According to r2SCAN, Al3LaLi in I4mm has a formation energy of -0.35 eV per atom.

According to r2SCAN+rVV10, ScBiO2Br2 in P4mm has a formation energy of -2.13 eV per atom.

According to PBE, Al2PdLi in Fm-3m has a bulk modulus of 105 GPa.

At the r2SCANh level, BaCu2Se2 in I4/mmm shows a formation energy of -1.10 eV per atom.

At the HSE06 level, VBa2O4 in I4/mmm shows a volume of 15.0 Å³ per atom.

According to r2SCAN+rVV10, K2Pt3 in P63/mmc has a volume of 24.1 Å³ per atom.

At the rev-vdW-DF2 level, Rb3I2 in R32 shows a formation energy of -1.14 eV per atom.

According to PBE, Os2WB6 in P6_3/mmc has a volume of 9.2 Å³ per atom.